First-principles data

formula & space group & case & method & remark & result \\
\hline
MgSc2B6 & P6/mmm & (10-10) surface, 9.3 Å film & PBEsol & - & density of states within about 0.2 eV of the Fermi level 0.243 states/eV per atom \\
Rh8Sn & I4/mmm, #139 & - & LDA & - & density of states within about 0.2 eV of the Fermi level 1.586 states/eV per atom \\
Au4Ag5In & C2/m & (100) surface, 21.7 Å film & SG4 & doubtful & density of states within about 0.2 eV of the Fermi level 0.255 states/eV per atom \\
BBaPd4 & Pnma, #62 & (001)-oriented surface, 11.9 Å film & r2SCAN & - & density of states within about 0.2 eV of the Fermi level 0.245 states/eV per atom \\
TeZr3 & P4/mmm, #123 & (110)-oriented surface, 7.8 Å film & r2SCAN+D3(BJ)-ATM & - & density of states within about 0.2 eV of the Fermi level 1.108 states/eV per atom \\
Nb5Ni & Cmmm & - & PBEsol & - & density of states within about 0.2 eV of the Fermi level 0.990 states/eV per atom; shear modulus (Hill average) 58.40 GPa; Young's modulus (Hill average) 158.8 GPa; Poisson's ratio (Hill average) 0.360; longitudinal speed of sound in a polycrystal 5.488 km/s; transverse speed of sound in a polycrystal 2.567 km/s \\
Co2NiRu3 & P3m1, #156 & (11-20)-oriented surface, 6.6 Å film & r2SCAN & - & density of states within about 0.2 eV of the Fermi level 0.994 states/eV per atom; spin polarisation near the Fermi level -21.64 %; largest spin moment on one atom 2.153 μB \\
CaCu2In & Pmma, #51 & (001)-oriented surface, 7.2 Å film & HISS & - & density of states within about 0.2 eV of the Fermi level 0.506 states/eV per atom \\
Cu3Ga8Pd2 & Cmmm, #65 & (010)-oriented surface, 12.3 Å film & PBEsol & doubtful & density of states within about 0.2 eV of the Fermi level 0.284 states/eV per atom \\
Cu4Ge4Ta5 & I4/m, #87 & (101)-oriented surface, 3.4 Å film & r2SCAN+SOC & - & density of states within about 0.2 eV of the Fermi level 0.730 states/eV per atom \\
CoMoNb2 & Fm-3m, #225 & - & r2SCAN & - & density of states within about 0.2 eV of the Fermi level 0.629 states/eV per atom; mean Fermi velocity 3.989 10⁵ m/s; spin polarisation near the Fermi level 49.90 %; shear modulus (Hill average) 84.90 GPa; Young's modulus (Hill average) 223.1 GPa; elastic constant C11 319.1 GPa \\
NbVSi & Pnma & (001) surface, 3.9 Å film & HSEsol & - & density of states within about 0.2 eV of the Fermi level 0.548 states/eV per atom \\
AuIrTi & C2/m, #12 & (100)-oriented surface, 4.4 Å film & optB88-vdW & doubtful & density of states within about 0.2 eV of the Fermi level 0.586 states/eV per atom \\
RhYZn & - & (10-10) surface slab, about 12 Å thick (on the ordered crystal's own axes), with Ir for the outermost Rh & r2SCAN & - & density of states within about 0.2 eV of the Fermi level 0.356 states/eV per atom \\
Ge2Pt2Zn & P-3m1, #164 & (10-10)-oriented surface, 11.2 Å film & LDA & doubtful & density of states within about 0.2 eV of the Fermi level 0.380 states/eV per atom \\
GeMo4Si2V & I4/mcm, #140 & (101)-oriented surface, 4.3 Å film & HSEsol & - & density of states within about 0.2 eV of the Fermi level 0.403 states/eV per atom \\